First-principles data

Within hybrid DFT (HSE06), BeTe(110)/CuGaSe2(110), fit 3 (remark: this method missed its lab check) is found to have an Ev(BeTe) - Ev(CuGaSe2) of 0.05 eV and an Ec(BeTe) - Ec(CuGaSe2) of 1.06 eV.